| Crystal | System | Functional | Remark | A_iso(¹¹⁵In) [MHz] | Smallest-magnitude principal value of the ¹¹⁵In hyperfine tensor [MHz] | Middle eigenvalue of the In-115 hyperfine matrix (ordered by magnitude) [MHz] | ¹¹⁵In A-tensor principal value (largest by absolute value) [MHz] |
|---|---|---|---|---|---|---|---|
| InGaZnO4 in the amorphous state | In atom (neighbours O at 2.15, 2.21, 2.22 and 2.25 Å; H at 2.09 Å; nearest metal Zn at 2.97 Å; 1.85 Å from the defect) with the most spin in its sphere at an O vacancy holding one H (charge 0; as H on metal; the missing O was bonded to 1 In, 1 Ga and 1 Zn; nearest metals In at 1.9 Å, Zn at 2.0 Å, Ga at 2.3 Å, In at 2.8 Å and In at 3.5 Å) | r²SCAN | not checked against measurements; a learned potential made the glass; it may ionize in a larger cell; this method's Ga and In couplings were 30 to 70% too small in two measured radicals; the isotropic part lacks core polarization; this form is never the stable one in HSE06 | 3255 | 3201 | 3205 | 3357 |
| amorphous In-Zn oxide (In:Zn = 1:1) | In atom (neighbours O at 2.11, 2.16, 2.19, 2.20, 2.26 and 2.37 Å; nearest metal Zn at 2.92 Å; 5.16 Å from the defect) at an O vacancy (charge +1; the missing O was bonded to 2 In and 2 Zn; nearest metals Zn at 1.9 Å, In at 2.0 Å, In at 2.1 Å, Zn at 2.3 Å and Zn at 3.1 Å) | r²SCAN | not checked against measurements; a learned potential made the glass; it may ionize in a larger cell; this method's Ga and In couplings were 30 to 70% too small in two measured radicals; the isotropic part lacks core polarization; this form is never the stable one in HSE06 | 98.0 | 96.0 | 96.0 | 100 |
| amorphous InGaZnO_x (In/Ga/Zn molar ratio 1/1/2) | In atom (neighbours O at 2.13, 2.14, 2.16, 2.19, 2.25 and 2.39 Å; nearest metal In at 2.98 Å; 5.56 Å from the defect) at an O vacancy holding one H (charge 0; as H on metal; the missing O was bonded to 1 In and 2 Zn; nearest metals Zn at 1.8 Å, Zn at 2.2 Å, Zn at 2.8 Å, In at 3.0 Å and Zn at 3.3 Å) | HSE06 on r2SCAN geometries | not checked against measurements; a learned potential made the glass; it may ionize in a larger cell; this method's Ga and In couplings were 30 to 70% too small in two measured radicals; the isotropic part lacks core polarization; this form is never the stable one in HSE06 | 175 | 172 | 172 | 182 |
| amorphous In-Ga-Zn oxide (In:Ga:Zn = 4:1:1) | In atom (neighbours O at 2.12, 2.13, 2.14, 2.15 and 2.18 Å; nearest metal In at 2.99 Å; 2.16 Å from the defect) with the most spin in its sphere at an O vacancy (charge +1; the missing O was bonded to 4 In; nearest metals In at 2.2 Å, In at 2.3 Å, In at 2.5 Å, In at 2.7 Å and Ga at 3.3 Å) | HSE06 on r2SCAN geometries | not checked against measurements; a learned potential made the glass; it may ionize in a larger cell; this method's Ga and In couplings were 30 to 70% too small in two measured radicals; the isotropic part lacks core polarization; this form is never the stable one in HSE06 | 1439 | 1390 | 1392 | 1535 |
| amorphous oxide of In and Zn in the atomic ratio 1:2 | In atom (neighbours O at 2.08, 2.10, 2.11 and 2.17 Å; H at 1.95 Å; nearest metal Zn at 2.98 Å; 1.95 Å from the defect) at an O vacancy holding two H (charge +1; as two H on metals; the missing O was bonded to 2 In and 2 Zn; nearest metals Zn at 1.9 Å, In at 2.1 Å, In at 2.3 Å, Zn at 3.0 Å and Zn at 3.4 Å) | HSE06 on r2SCAN geometries | a learned potential made the glass; this method's Ga and In couplings were 30 to 70% too small in two measured radicals; the isotropic part lacks core polarization; this form is never the stable one in HSE06 | -36.8 | -32.2 | -39.0 | -39.1 |
| amorphous In-Ga-Zn oxide (In:Ga:Zn = 2:1:2) | In atom (neighbours O at 2.06, 2.16, 2.17, 2.26, 2.32 and 2.55 Å; nearest metal Zn at 3.23 Å; 5.55 Å from the defect) at an O vacancy (charge +1; the missing O was bonded to 1 In, 1 Ga and 1 Zn; nearest metals In at 2.1 Å, Zn at 2.2 Å, Ga at 2.5 Å, Zn at 3.4 Å and Zn at 3.5 Å) | r²SCAN | not checked against measurements; a learned potential made the glass; it may ionize in a larger cell; this method's Ga and In couplings were 30 to 70% too small in two measured radicals; the isotropic part lacks core polarization; this form is never the stable one in HSE06 | 112 | 110 | 111 | 116 |
| amorphous InGaZnO_x (In/Ga/Zn molar ratio 3/2/1) | In atom (neighbours O at 2.03, 2.11, 2.21 and 2.62 Å; nearest metal Ga at 3.37 Å; 1.85 Å from the defect) with the most spin in its sphere at an O vacancy (charge +1; the missing O was bonded to 2 In and 1 Ga; nearest metals In at 1.8 Å, In at 2.1 Å, Ga at 2.3 Å, In at 3.0 Å and Ga at 3.4 Å) | HSE06 on r2SCAN geometries | not checked against measurements; a learned potential made the glass; it may ionize in a larger cell; this method's Ga and In couplings were 30 to 70% too small in two measured radicals; the isotropic part lacks core polarization; this form is never the stable one in HSE06 | 4702 | 4608 | 4613 | 4885 |
| amorphous InGaZnO_x (In/Ga/Zn molar ratio 2/3/1) | In atom (neighbours O at 2.12, 2.15, 2.17, 2.21 and 2.38 Å; H at 2.08 Å; nearest metal Ga at 2.92 Å; 2.08 Å from the defect) at an O vacancy holding one H (charge 0; as H on metal; the missing O was bonded to 2 In, 1 Ga and 1 Zn; nearest metals In at 1.9 Å, In at 2.0 Å, In at 2.6 Å, In at 2.8 Å and Ga at 3.4 Å) | r²SCAN | not checked against measurements; a learned potential made the glass; this method's Ga and In couplings were 30 to 70% too small in two measured radicals; the isotropic part lacks core polarization; this form is never the stable one in HSE06 | 46.3 | 45.5 | 45.6 | 47.9 |
| amorphous oxide of In and Ga in the atomic ratio 3:1 | In atom (neighbours O at 2.04, 2.06, 2.12, 2.19 and 2.32 Å; nearest metal In at 3.26 Å; 6.12 Å from the defect) at an O vacancy holding one H (charge 0; as H on metal; the missing O was bonded to 2 In and 2 Ga; nearest metals Ga at 2.0 Å, In at 2.3 Å, Ga at 2.4 Å, In at 2.4 Å and Ga at 3.4 Å) | HSE06 on r2SCAN geometries | not checked against measurements; a learned potential made the glass; it may ionize in a larger cell; this method's Ga and In couplings were 30 to 70% too small in two measured radicals; the isotropic part lacks core polarization; this form is never the stable one in HSE06 | 103 | 99.0 | 100 | 109 |
| amorphous In-Ga-Zn oxide (In:Ga:Zn = 2:1:3) | In atom (neighbours O at 2.07, 2.09, 2.16 and 2.51 Å; nearest metal Ga at 2.96 Å; 2.2 Å from the defect) at an O vacancy holding one H (charge 0; as H on metal; the missing O was bonded to 2 In, 1 Ga and 1 Zn; nearest metals Zn at 2.1 Å, In at 2.2 Å, In at 2.2 Å, Ga at 2.2 Å and Zn at 3.4 Å) | LAK on r2SCAN geometries | not checked against measurements; a learned potential made the glass; the isotropic part lacks core polarization; this form is never the stable one in HSE06 | 1309 | 1230 | 1237 | 1460 |
| amorphous InGaZnO_x (In/Ga/Zn molar ratio 1/1/4) | In atom (neighbours O at 2.10, 2.14, 2.15, 2.16 and 2.36 Å; nearest metal In at 3.23 Å; 3.93 Å from the defect) at an O vacancy holding one H (charge 0; as H on metal; the missing O was bonded to 2 In and 2 Zn; nearest metals In at 1.9 Å, In at 2.2 Å, Zn at 2.3 Å, Zn at 2.5 Å and In at 3.5 Å) | HSE06 on r2SCAN geometries | not checked against measurements; a learned potential made the glass; it may ionize in a larger cell; this method's Ga and In couplings were 30 to 70% too small in two measured radicals; the isotropic part lacks core polarization; this form is never the stable one in HSE06 | 47.4 | 45.9 | 46.1 | 50.3 |
| amorphous InGaZnO_x (In/Ga/Zn molar ratio 4/2/3) | In atom (neighbours O at 2.07, 2.08, 2.11 and 2.21 Å; nearest metal In at 2.99 Å; 2.19 Å from the defect) at an O vacancy holding one H (charge 0; as H on metal; the missing O was bonded to 2 In and 1 Zn; nearest metals In at 1.8 Å, Zn at 2.0 Å, In at 2.2 Å, In at 3.5 Å and Ga at 3.5 Å) | HSE06 on r2SCAN geometries | not checked against measurements; a learned potential made the glass; it may ionize in a larger cell; this method's Ga and In couplings were 30 to 70% too small in two measured radicals; the isotropic part lacks core polarization; this form is never the stable one in HSE06 | 1345 | 1302 | 1305 | 1428 |
| amorphous oxide of In and Ga in the atomic ratio 1:1 | In atom (neighbours O at 2.12, 2.19, 2.20 and 2.33 Å; nearest metal Ga at 3.12 Å; 1.99 Å from the defect) with the most spin in its sphere at an O vacancy (charge +1; the missing O was bonded to 2 In and 1 Ga; nearest metals In at 2.0 Å, In at 3.0 Å, Ga at 3.1 Å, Ga at 3.2 Å and Ga at 3.3 Å) | HSE06 on r2SCAN geometries | not checked against measurements; a learned potential made the glass; this method's Ga and In couplings were 30 to 70% too small in two measured radicals; the isotropic part lacks core polarization; this form is never the stable one in HSE06 | 7671 | 7571 | 7582 | 7858 |
| amorphous In-Ga-Zn oxide (In:Ga:Zn = 1:3:6) | In atom (neighbours O at 2.04, 2.06, 2.07 and 2.10 Å; H at 2.30 Å; nearest metal Zn at 3.21 Å; 2.3 Å from the defect) at interstitial H (charge 0; as H on metal; nearest metals Zn at 1.7 Å, In at 2.3 Å, Zn at 2.5 Å, Ga at 2.6 Å and Ga at 3.2 Å) | HSE06 on r2SCAN geometries | a learned potential made the glass; the structure isn't a minimum in HSE06; this method's Ga and In couplings were 30 to 70% too small in two measured radicals; the isotropic part lacks core polarization; this form is never the stable one in HSE06 | -204 | -198 | -203 | -212 |
| amorphous oxide of In and Zn in the atomic ratio 2:1 | In atom (neighbours O at 2.14, 2.14, 2.19, 2.19, 2.20 and 2.31 Å; nearest metal Zn at 3.03 Å; 4.34 Å from the defect) at an O vacancy (charge +1; the missing O was bonded to 3 In; nearest metals In at 1.8 Å, In at 2.3 Å, In at 3.4 Å, In at 3.6 Å and In at 3.7 Å) | HSE06 on r2SCAN geometries | not checked against measurements; a learned potential made the glass; it may ionize in a larger cell; this method's Ga and In couplings were 30 to 70% too small in two measured radicals; the isotropic part lacks core polarization; this form is never the stable one in HSE06 | 103 | 99.0 | 100 | 109 |
| amorphous In-Ga-Zn oxide (In:Ga:Zn = 2:1:1) | In atom (neighbours O at 2.10, 2.13, 2.17, 2.17 and 2.19 Å; nearest metal In at 3.16 Å; 2.13 Å from the defect) at an O vacancy (charge +1; the missing O was bonded to 3 In; nearest metals In at 1.8 Å, In at 2.1 Å, In at 2.3 Å, In at 3.1 Å and Ga at 3.3 Å) | LAK on r2SCAN geometries | not checked against measurements; a learned potential made the glass; it may ionize in a larger cell; the isotropic part lacks core polarization; this form is never the stable one in HSE06 | 617 | 588 | 590 | 672 |